DFT results

BaMgO5Y2 (Immm, No. 71) / r2SCAN / ε_∞ 3.98 / ε_0 − ε_∞ 18.8 / RI 2.00 / birefringence 0.028 / below-bandgap Fresnel reflectance 0.111 / electronic dipole polarizability 14.7 Å³ per formula unit